RhNiNbTa (space group P4mm); r²SCAN; average interband contribution to Im(ε) in the 800–2500 nm range 50